DFT results

a-InGaZnO4 (6.9 OH/nm²), Ti atom (bonded to 4 Cl, and to O of the surface) of intact adsorbed TiCl4, coverage 0.86 per nm² / r²SCAN+rVV10 (remark: one small patch, and a learned potential made the glass; the surface is metastable, as it has a lower form; a bond of the surface opens) / shortest Ti-Cl bond distance 2.27 angstrom / maximum bond distance r_max(Ti–Cl) 2.49 angstrom / bond length between adsorbate Ti and surface O 1.69 angstrom / vertical distance above the highest heavy atom of the adsorbate-free surface 1.0 angstrom